Simulation summary

Cl-terminated Si(001)-(2×1), band of the symmetric Ge-H stretch of GeH3 bonded to Ge (one mode per cell) at the reacting site after the step GeH4(g) + Cl* → GeH3* + HCl(g) (at a surface Ge atom next to Si), 2.4 nm² surface cell by DFT-PBEsol (remark: not checked against measurements; the product may have lower forms) → infrared intensity (per cell, field normal to the surface) 13 km/mol
(NH₂ + H)/AlN(101̄0) at full coverage (one NH₂ atop each surface Al, one H atop each surface N), band of the twist of CH2 bonded to C and N (3 modes per cell) at the reacting site after the step N-H* + Hf(NEtMe)4 → N-Hf(NEtMe)3* + HNEtMe, 0.9 nm² surface cell by DFT-PBEsol (remark: not checked against measurements; the product may have lower forms; rough, from few k-points) → infrared intensity (per cell, summed over both in-plane directions) 43 km/mol
otherwise hydrogen-terminated Ge(110) surface, band of the antisymmetric Si-H stretch of SiH3 bonded to Si (one mode per cell) at the reacting site after the step Si2H6(g) → Si2H5* + H* (at two bonded surface atoms (bare Ge and bare Ge)), 1.4 nm² surface cell by rev-vdW-DF2 (remark: not checked against measurements; the product may have lower forms) → infrared intensity (per cell, field normal to the surface) 1.1 km/mol
OH-terminated amorphous SiO₂ (4.1 OH nm⁻²), band of the antisymmetric Si-O stretch of O bonded to two Si (the higher in wavenumber of 2 such; one mode per cell) at the reacting site after the step O-H* + O-SiH3* → (O)2SiH2* + H2 (earlier: SiH3(NiPr2) binds at O-H and loses NiPr2 as HNiPr2), 1.5 nm² surface cell by DFT-PBEsol (remark: not checked against measurements; one small patch, and a learned potential made the glass; the product may have lower forms) → infrared intensity (per cell, field normal to the surface) 160 km/mol
hydroxyl-terminated α-Al₂O₃(0001) (15.3 μ-OH/nm²), band of the C-C stretch of CH bonded to two C and Hf (mixed with the bend of CH bonded to two C and Hf; the 4th highest in wavenumber of 4 such; one mode per cell) at the reacting site after the step O-H* + Hf(MeCp)2Me(OMe) → O-Hf(MeCp)2(OMe)* + CH4, 1.4 nm² surface cell by r2SCAN+rVV10 (remark: not checked against measurements; the product may have lower forms) → infrared intensity (per cell, field normal to the surface) 0.1 km/mol
(001) facet of monoclinic HfO₂ hydroxylated to 7.6 bridging OH sites per nm², band of the O-H stretch of hydrogen-bonded OH bonded to two Hf (2 modes per cell) at the reacting site before the step O-H* + SiMe3(NMe2) → O-SiMe3* + HNMe2, 1.1 nm² surface cell by rev-vdW-DF2 (remark: not checked against measurements) → infrared intensity (per cell, field normal to the surface) 6.1 km/mol
β-Si₃N₄(0001) with 6.0 NH₂/nm² and 6.0 NH/nm², band of the Si-Cl stretch of Cl bonded to Si (mixed with the torsion of NH2 bonded to Si; skeletal bend at Si bonded to two C, Cl and N; one mode per cell) at the reacting site after the step N-H* + SiMe3Cl → N-SiMe2Cl* + CH4, 1.5 nm² surface cell by HSE06-D3(BJ) (remark: not checked against measurements; the product may have lower forms; less sure, as it couples to atoms that were held) → infrared intensity (per cell, field normal to the surface) 1.7 km/mol
clean Si0.25Ge0.75(001)-2×1, band of the antisymmetric deformation of SiH3 bonded to Si (mixed with the scissor of SiH2 bonded to two Si; 3 modes per cell) at the reacting site after the step Si2H6(g) → Si2H5* + H* (at the two atoms of one dimer (bare Si and bare Si)), 2.5 nm² surface cell by DFT-PBEsol (remark: not checked against measurements; the product may have lower forms) → infrared intensity (per cell, field normal to the surface) 59 km/mol
hydroxylated MgO(111), with 13.1 bridging OH per nm², band of the O-H stretch of OH bonded to three Mg (4 modes per cell) at the reacting site before the step O-H* + SiMe3(NMe2) → O-SiMe3* + HNMe2, 0.9 nm² surface cell by rev-vdW-DF2 (remark: not checked against measurements) → infrared intensity (per cell, field normal to the surface) 6.1 km/mol
Pt(111), with a quarter layer of O in fcc hollows (2×2), band of the symmetric Pt-O stretch of O bonded to three Pt (4 modes per cell), 1.1 nm² surface cell by rev-vdW-DF2 (remark: not checked against measurements) → infrared intensity (per cell, field normal to the surface) 11 km/mol
clean Ru(0001) surface, band of the up-and-down vibration of H bonded to three Ru (one mode per cell) at the reacting site before the step Et* + H* → C2H6 (earlier: C2H6 dissociates at a bond to H), 1.0 nm² surface cell by r2SCAN+rVV10 (remark: not checked against measurements) → infrared intensity (per cell, field normal to the surface) 0.0 km/mol
OH-terminated 4H-SiC(0001) (one OH per surface Si atom), band of the bend of OH bonded to Si (2 modes per cell) at the reacting site after the step O-H* + SiMe3(NMe2) → O-SiMe3* + HNMe2, 1.0 nm² surface cell by DFT-PBEsol (remark: not checked against measurements; an idealized termination; the product may have lower forms; rough, from few k-points) → infrared intensity (per cell, summed over both in-plane directions) 160 km/mol